| formula | method | remark | result |
|---|---|---|---|
| 1L-α-In2Se3 (octahedral In down)/VS2 interface | r²SCAN+rVV10 with HSE06 band edges | this method failed a lab check: a barrier's change between two contacts, against spectra | electron barrier 0.206 eV; hole barrier 1.332 eV |
| RhSr electrode on a-ZrO2 | r²SCAN | a learned potential made the glass | work function of the parted electrode 2.536 eV; unrelaxed work of separation 2.322 J/m² |